{"formula": "aluminum nitride", "case": "substitutional Ti on the Al site adjacent to substitutional C on the N site (TiAl–CN), charge 0, atom: Al with 3 N at 1.90 to 1.91 Å and 1 C at 1.94 Å, 1.9 Å from the defect", "xc": "HSE06 ΔSCF on r2SCAN geometries", "remark": "such values missed their lab check, which had only other elements", "Al 2p binding energy shift with respect to the pristine bulk [eV]": -0.49}
{"formula": "Al2O3/In0.5Ga0.5As(001) stack (As-terminated substrate)", "case": "Al atom (bonded to 1 F at 1.77 Å, 4 O at 1.94 to 2.29 Å and 1 As at 2.58 Å; bonded to the added F; 1.3 Å into the amorphous Al2O3 from the interface) at an As dangling bond (backed by one Al, one Ga and one In) with added F (charge -2; 0.1 Å into the In0.5Ga0.5As from the interface) in a stack", "xc": "HSE06 ΔSCF", "remark": "atoms' shifts narrowly missed their lab check; one small model of the interface; the alloy is an ordered stand-in; the passivant doesn't stay bonded at the defect; the defect has rebonded away from its first site; the frozen core made Al's shifts 12% off in test molecules", "Al 2p binding energy shift relative to the average inside the defect-free amorphous Al2O3 [eV]": -0.97}